| Compound | Symmetry | System | Method | Result |
|---|---|---|---|---|
| MoVS3Se | Pm | - | rVV10 | density of electronic states g(E) within roughly 0.2 eV on either side of the Fermi level 0.554 states/eV per atom; arithmetic mean of the Voigt and Reuss shear moduli 28.77 GPa; Hill Young's modulus E_H 73.11 GPa; Poisson's ratio (Hill) 0.271 |
| Mg4ZnSeTe4 | Cm | +2.25% biaxial strain in the (001) plane, other dimensions held | DFT-r2SCAN | calculated bandgap 2.4 eV |
| NbSn2 | P6422, no. 181 | - | DFT-PBEsol | density of electronic states g(E) within roughly 0.2 eV on either side of the Fermi level 0.574 states/eV per atom; ΔE (vs. Fddd phase) 21.34 meV/atom |
| AgGaSe4Zn2 | Pm, no. 6 | - | SG4 | volume 23 Å³/atom |
| Hg2MgSeTe3Zn | Amm2, no. 38 | - | DFT-r2SCAN | directionally averaged hole effective mass (harmonic mean) 0.407 m₀; energy per atom referenced to the Pmm2 atomic arrangement 2.719 meV/atom |
| Mn2PtTi | P4/mmm, no. 123 | up-up-down-down magnetic structure | DFT (LDA) | largest on-site spin moment 1.701 Bohr magnetons; energy relative to the ferromagnetically initialized state 1.347 meV per Mn atom |
| CoH6NaRb2 | P-3m1, no. 164 | - | BEEF-vdW | single-crystal elastic constant C33 48.12 GPa; single-crystal elastic constant C44 3.83 GPa; Poisson's ratio (Hill) 0.243; longitudinal sound speed in the polycrystalline material 3.157 km/s; S-wave velocity of the polycrystalline material 1.841 km/s; elastic Debye temperature θ_D 235.4 K |
| Sc6Sn2C | P-3m1 | - | SevenNet-0 (machine-learned potential) | formation energy per atom -0.7 eV/atom |
| Al4BP5 | I-4m2, no. 119 | lattice parameters set to Ga4BP5 values | GFN1-xTB (tight binding) | single-crystal elastic constant C44 46.59 GPa; Poisson's ratio (Hill) 0.256; longitudinal sound speed in the polycrystalline material 7.336 km/s; S-wave velocity of the polycrystalline material 4.202 km/s; elastic Debye temperature θ_D 509.3 K |
| Mg2SeTe3Zn2 | P3m1, no. 156 | - | DFT-HSE06 | calculated direct gap E_g,dir 2.409 eV |
| NbRh5 | Cmmm, no. 65 | (010) biaxial strain, ε = -1.6% | DFT-r2SCAN | a 3.792 angstrom; b 11.69 angstrom; unit cell dimension c 3.804 angstrom; ρ 11.96 g/cm3; average distance from each atom to its closest neighbor 2.684 angstrom; shortest Nb nearest-neighbour distance 2.685 angstrom |
| Al2N8Sc3Y3 | R3m, no. 160 | - | HISS | volume 12 Å³/atom |
| CuRu2Ti3 | P4/mmm, no. 123 | - | SG4 | formation energy per atom -0.5 eV/atom |
| O6SnSr2Zr | P4/mmm, no. 123 | - | DFT-r2SCAN | E_onset (α = 10 μm⁻¹) 5.108 eV; spectral reflectance at 589 nm 11.54 %; refractive index at 589 nm 2.029; optical extinction coefficient at a wavelength of 589 nm 0.000; refractive index at 193 nm 2.671; optical extinction coefficient at a wavelength of 193 nm 0.970 |
| AuGeSb | F-43m | +3% uniaxial strain along [110] | rev-vdW-DF2 | spectral reflectance at 589 nm 67.38 %; refractive index at 589 nm 2.758; optical extinction coefficient at a wavelength of 589 nm 4.439; refractive index at 193 nm 0.725; optical extinction coefficient at a wavelength of 193 nm 2.215 |
| Mo3Nb3Ru2 | Immm, no. 71 | - | DFT-r2SCAN | volume 16 Å³/atom |